Relaxed structures from a DFT study of these cases, among others:
- a bilayer of ZrSSe (Se-Zr-S from the bottom) on SnSe2 in AbC AcB stacking; sites lettered from the bottom, anions in capitals, strained to a common lattice
- a bilayer of ZrSSe (Se-Zr-S from the bottom) on SnSe2 in AbC BaC stacking; sites lettered from the bottom, anions in capitals, strained to a common lattice
- a bilayer of ZrSSe (Se-Zr-S from the bottom) on SnSe2 midway between AbC AcB and AbC BaC stacking; sites lettered from the bottom, anions in capitals, strained to a common lattice
- a bilayer of ZrSSe (Se-Zr-S from the bottom) on SnSe2 in AbC CbA stacking; sites lettered from the bottom, anions in capitals, strained to a common lattice
- a bilayer of ZrSSe (Se-Zr-S from the bottom) on SnSe2 sliding from AbC AcB to AbC BaC stacking; sites lettered from the bottom, anions in capitals, strained to a common lattice
- a bilayer of ZrSSe (Se-Zr-S from the bottom) on SnSe2 with its upper layer shifted 1/6 of the cell's long diagonal from AbC CbA stacking; sites lettered from the bottom, anions in capitals, strained to a common lattice
- a bilayer of ZrSSe (Se-Zr-S from the bottom) on SnSe2 with its upper layer shifted 5/12 of the cell's long diagonal from AbC CbA stacking; sites lettered from the bottom, anions in capitals, strained to a common lattice
- a bilayer of ZrSSe (Se-Zr-S from the bottom) on SnSe2 with its upper layer shifted 7/12 of the cell's long diagonal from AbC CbA stacking; sites lettered from the bottom, anions in capitals, strained to a common lattice

They can include metastable forms, forms that only their symmetry keeps from distorting, and reference structures, such as a clean host or a free molecule. Many lattices were held, and may come from another functional.

A free-standing sheet (1 S, 3 Se, 1 Sn and 1 Zr atoms), relaxed in r2SCAN+rVV10:
6
Lattice="3.2676 -1.8866 0 3.2676 1.8866 0 0 0 24" pbc="T T F"
Se 0 0 7.042
Sn 2.178 0 8.637
Se 4.357 0 10.233
Se 4.357 0 13.985
Zr 2.178 0 15.588
S 0 0 16.956

A free-standing sheet (1 S, 3 Se, 1 Sn and 1 Zr atoms), relaxed in r2SCAN+rVV10 with the layers' lateral shift held:
6
Lattice="3.2676 -1.8866 0 3.2676 1.8866 0 0 0 24" pbc="T T F"
Se 0.007 0 7.166
Sn 2.182 0 8.761
Se 4.346 0 10.357
Se 5.45 0 13.86
Zr 3.263 0 15.464
S 1.089 0 16.832

A free-standing sheet (1 S, 3 Se, 1 Sn and 1 Zr atoms), relaxed in r2SCAN+rVV10:
6
Lattice="3.2676 -1.8866 0 3.2676 1.8866 0 0 0 24" pbc="T T F"
Se 0 0 7.317
Sn 2.178 0 8.911
Se 4.357 0 10.506
Se 0 0 13.71
Zr 4.357 0 15.315
S 2.178 0 16.682

A free-standing sheet (1 S, 3 Se, 1 Sn and 1 Zr atoms), relaxed in r2SCAN+rVV10 with the layers' lateral shift held:
6
Lattice="3.2676 -1.8866 0 3.2676 1.8866 0 0 0 24" pbc="T T F"
Se 6.531 0 7.298
Sn 2.177 0 8.892
Se 4.363 0 10.487
Se 0.543 0 13.729
Zr 4.903 0 15.333
S 2.723 0 16.701

A free-standing sheet (1 S, 3 Se, 1 Sn and 1 Zr atoms), relaxed in r2SCAN+rVV10 with the layers' lateral shift held:
6
Lattice="3.2676 -1.8866 0 3.2676 1.8866 0 0 0 24" pbc="T T F"
Se 6.532 0 7.289
Sn 2.177 0 8.883
Se 4.361 0 10.479
Se 1.089 0 13.738
Zr 5.446 0 15.342
S 3.267 0 16.709

A free-standing sheet (1 S, 3 Se, 1 Sn and 1 Zr atoms), relaxed in r2SCAN+rVV10 with the layers' lateral shift held:
6
Lattice="3.2676 -1.8866 0 3.2676 1.8866 0 0 0 24" pbc="T T F"
Se 0.001 0 7.321
Sn 2.179 0 8.915
Se 4.356 0 10.51
Se 1.635 0 13.706
Zr 5.99 0 15.31
S 3.812 0 16.678

A free-standing sheet (1 S, 3 Se, 1 Sn and 1 Zr atoms), relaxed in r2SCAN+rVV10:
6
Lattice="3.2676 -1.8866 0 3.2676 1.8866 0 0 0 24" pbc="T T F"
Se 0 0 7.357
Sn 2.178 0 8.95
Se 4.357 0 10.545
Se 2.178 0 13.671
Zr 0 0 15.274
S 4.357 0 16.643

A free-standing sheet (1 S, 3 Se, 1 Sn and 1 Zr atoms), relaxed in r2SCAN+rVV10 with the layers' lateral shift held:
6
Lattice="3.2676 -1.8866 0 3.2676 1.8866 0 0 0 24" pbc="T T F"
Se 6.53 0 7.171
Sn 2.175 0 8.765
Se 4.365 0 10.361
Se 3.263 0 13.856
Zr 1.094 0 15.459
S 5.446 0 16.827

A free-standing sheet (1 S, 3 Se, 1 Sn and 1 Zr atoms), relaxed in rev-vdW-DF2:
6
Lattice="3.2667 -1.886 0 3.2667 1.886 0 0 0 24" pbc="T T F"
Se 0 0 7.065
Sn 2.178 0 8.691
Se 4.356 0 10.322
Se 4.356 0 13.944
Zr 2.178 0 15.564
S 0 0 16.933

A free-standing sheet (1 S, 3 Se, 1 Sn and 1 Zr atoms), relaxed in rev-vdW-DF2 with the layers' lateral shift held:
6
Lattice="3.2667 -1.886 0 3.2667 1.886 0 0 0 24" pbc="T T F"
Se 0.01 0 7.188
Sn 2.182 0 8.814
Se 4.342 0 10.444
Se 5.45 0 13.821
Zr 3.26 0 15.442
S 1.09 0 16.81

A free-standing sheet (1 S, 3 Se, 1 Sn and 1 Zr atoms), relaxed in rev-vdW-DF2:
6
Lattice="3.2667 -1.886 0 3.2667 1.886 0 0 0 24" pbc="T T F"
Se 0 0 7.331
Sn 2.178 0 8.957
Se 4.356 0 10.585
Se 0 0 13.676
Zr 4.356 0 15.3
S 2.178 0 16.668

A free-standing sheet (1 S, 3 Se, 1 Sn and 1 Zr atoms), relaxed in rev-vdW-DF2 with the layers' lateral shift held:
6
Lattice="3.2667 -1.886 0 3.2667 1.886 0 0 0 24" pbc="T T F"
Se 6.528 0 7.314
Sn 2.175 0 8.94
Se 4.363 0 10.569
Se 0.542 0 13.694
Zr 4.903 0 15.317
S 2.721 0 16.685

A free-standing sheet (1 S, 3 Se, 1 Sn and 1 Zr atoms), relaxed in rev-vdW-DF2 with the layers' lateral shift held:
6
Lattice="3.2667 -1.886 0 3.2667 1.886 0 0 0 24" pbc="T T F"
Se 6.529 0 7.306
Sn 2.176 0 8.932
Se 4.361 0 10.561
Se 1.088 0 13.702
Zr 5.446 0 15.324
S 3.266 0 16.693

A free-standing sheet (1 S, 3 Se, 1 Sn and 1 Zr atoms), relaxed in rev-vdW-DF2 with the layers' lateral shift held:
6
Lattice="3.2667 -1.886 0 3.2667 1.886 0 0 0 24" pbc="T T F"
Se 0 0 7.339
Sn 2.178 0 8.964
Se 4.355 0 10.593
Se 1.634 0 13.67
Zr 5.988 0 15.292
S 3.811 0 16.661

A free-standing sheet (1 S, 3 Se, 1 Sn and 1 Zr atoms), relaxed in rev-vdW-DF2:
6
Lattice="3.2667 -1.886 0 3.2667 1.886 0 0 0 24" pbc="T T F"
Se 0 0 7.376
Sn 2.178 0 9
Se 4.356 0 10.628
Se 2.178 0 13.634
Zr 0 0 15.256
S 4.356 0 16.626

A free-standing sheet (1 S, 3 Se, 1 Sn and 1 Zr atoms), relaxed in rev-vdW-DF2 with the layers' lateral shift held:
6
Lattice="3.2667 -1.886 0 3.2667 1.886 0 0 0 24" pbc="T T F"
Se 6.527 0 7.191
Sn 2.174 0 8.817
Se 4.366 0 10.448
Se 3.262 0 13.817
Zr 1.095 0 15.438
S 5.444 0 16.807

A free-standing sheet (1 S, 3 Se, 1 Sn and 1 Zr atoms), relaxed in optB86b-vdW:
6
Lattice="3.2615 -1.883 0 3.2615 1.883 0 0 0 24" pbc="T T F"
Se 0 0 7.061
Sn 2.174 0 8.687
Se 4.349 0 10.317
Se 4.349 0 13.943
Zr 2.174 0 15.565
S 0 0 16.937

A free-standing sheet (1 S, 3 Se, 1 Sn and 1 Zr atoms), relaxed in optB86b-vdW with the layers' lateral shift held:
6
Lattice="3.2615 -1.883 0 3.2615 1.883 0 0 0 24" pbc="T T F"
Se 0.009 0 7.183
Sn 2.179 0 8.809
Se 4.335 0 10.44
Se 5.442 0 13.82
Zr 3.255 0 15.443
S 1.088 0 16.815

A free-standing sheet (1 S, 3 Se, 1 Sn and 1 Zr atoms), relaxed in optB86b-vdW:
6
Lattice="3.2615 -1.883 0 3.2615 1.883 0 0 0 24" pbc="T T F"
Se 0 0 7.325
Sn 2.174 0 8.951
Se 4.349 0 10.579
Se 0 0 13.677
Zr 4.349 0 15.303
S 2.174 0 16.674

A free-standing sheet (1 S, 3 Se, 1 Sn and 1 Zr atoms), relaxed in optB86b-vdW with the layers' lateral shift held:
6
Lattice="3.2615 -1.883 0 3.2615 1.883 0 0 0 24" pbc="T T F"
Se 6.518 0 7.308
Sn 2.172 0 8.934
Se 4.356 0 10.563
Se 0.541 0 13.694
Zr 4.896 0 15.319
S 2.717 0 16.691

A free-standing sheet (1 S, 3 Se, 1 Sn and 1 Zr atoms), relaxed in optB86b-vdW with the layers' lateral shift held:
6
Lattice="3.2615 -1.883 0 3.2615 1.883 0 0 0 24" pbc="T T F"
Se 6.519 0 7.3
Sn 2.173 0 8.926
Se 4.354 0 10.555
Se 1.086 0 13.703
Zr 5.437 0 15.327
S 3.261 0 16.699

A free-standing sheet (1 S, 3 Se, 1 Sn and 1 Zr atoms), relaxed in optB86b-vdW with the layers' lateral shift held:
6
Lattice="3.2615 -1.883 0 3.2615 1.883 0 0 0 24" pbc="T T F"
Se 0 0 7.334
Sn 2.175 0 8.959
Se 4.348 0 10.587
Se 1.632 0 13.67
Zr 5.979 0 15.294
S 3.805 0 16.666

A free-standing sheet (1 S, 3 Se, 1 Sn and 1 Zr atoms), relaxed in optB86b-vdW:
6
Lattice="3.2615 -1.883 0 3.2615 1.883 0 0 0 24" pbc="T T F"
Se 0 0 7.369
Sn 2.174 0 8.993
Se 4.349 0 10.621
Se 2.174 0 13.635
Zr 0 0 15.259
S 4.349 0 16.632

A free-standing sheet (1 S, 3 Se, 1 Sn and 1 Zr atoms), relaxed in optB86b-vdW with the layers' lateral shift held:
6
Lattice="3.2615 -1.883 0 3.2615 1.883 0 0 0 24" pbc="T T F"
Se 6.516 0 7.187
Sn 2.171 0 8.813
Se 4.359 0 10.443
Se 3.257 0 13.816
Zr 1.093 0 15.439
S 5.435 0 16.811

A free-standing sheet (1 S, 3 Se, 1 Sn and 1 Zr atoms), relaxed in LDA:
6
Lattice="3.2152 -1.8563 0 3.2152 1.8563 0 0 0 24" pbc="T T F"
Se 0 0 7.159
Sn 2.143 0 8.763
Se 4.287 0 10.373
Se 4.287 0 13.874
Zr 2.143 0 15.48
S 0 0 16.837

A free-standing sheet (1 S, 3 Se, 1 Sn and 1 Zr atoms), relaxed in LDA with the layers' lateral shift held:
6
Lattice="3.2152 -1.8563 0 3.2152 1.8563 0 0 0 24" pbc="T T F"
Se 0.009 0 7.286
Sn 2.147 0 8.889
Se 4.274 0 10.499
Se 5.363 0 13.747
Zr 3.209 0 15.354
S 1.074 0 16.712

A free-standing sheet (1 S, 3 Se, 1 Sn and 1 Zr atoms), relaxed in LDA:
6
Lattice="3.2152 -1.8563 0 3.2152 1.8563 0 0 0 24" pbc="T T F"
Se 0 0 7.437
Sn 2.143 0 9.04
Se 4.287 0 10.648
Se 0 0 13.594
Zr 4.287 0 15.206
S 2.143 0 16.562

A free-standing sheet (1 S, 3 Se, 1 Sn and 1 Zr atoms), relaxed in LDA with the layers' lateral shift held:
6
Lattice="3.2152 -1.8563 0 3.2152 1.8563 0 0 0 24" pbc="T T F"
Se 6.425 0 7.421
Sn 2.141 0 9.024
Se 4.295 0 10.633
Se 0.533 0 13.61
Zr 4.827 0 15.221
S 2.678 0 16.577

A free-standing sheet (1 S, 3 Se, 1 Sn and 1 Zr atoms), relaxed in LDA with the layers' lateral shift held:
6
Lattice="3.2152 -1.8563 0 3.2152 1.8563 0 0 0 24" pbc="T T F"
Se 6.425 0 7.418
Sn 2.142 0 9.02
Se 4.293 0 10.63
Se 1.069 0 13.614
Zr 5.362 0 15.224
S 3.214 0 16.581

A free-standing sheet (1 S, 3 Se, 1 Sn and 1 Zr atoms), relaxed in LDA with the layers' lateral shift held:
6
Lattice="3.2152 -1.8563 0 3.2152 1.8563 0 0 0 24" pbc="T T F"
Se 6.43 0 7.455
Sn 2.144 0 9.057
Se 4.287 0 10.666
Se 1.608 0 13.577
Zr 5.895 0 15.186
S 3.751 0 16.545

A free-standing sheet (1 S, 3 Se, 1 Sn and 1 Zr atoms), relaxed in LDA:
6
Lattice="3.2152 -1.8563 0 3.2152 1.8563 0 0 0 24" pbc="T T F"
Se 0 0 7.496
Sn 2.143 0 9.097
Se 4.287 0 10.705
Se 2.143 0 13.537
Zr 0 0 15.147
S 4.287 0 16.505

A free-standing sheet (1 S, 3 Se, 1 Sn and 1 Zr atoms), relaxed in LDA with the layers' lateral shift held:
6
Lattice="3.2152 -1.8563 0 3.2152 1.8563 0 0 0 24" pbc="T T F"
Se 6.425 0 7.291
Sn 2.14 0 8.894
Se 4.295 0 10.504
Se 3.212 0 13.742
Zr 1.077 0 15.349
S 5.357 0 16.707

A free-standing sheet (1 S, 3 Se, 1 Sn and 1 Zr atoms), relaxed in r2SCAN+rVV10 with the layers' lateral shift held:
6
Lattice="3.2676 -1.8866 0 3.2676 1.8866 0 0 0 24" pbc="T T F"
Se 3.266 1.879 7.243
Sn 2.178 -0.003 8.837
Se 4.36 0.011 10.433
Se 1.089 0.468 13.785
Zr 5.446 0.474 15.389
S 3.267 0.473 16.757
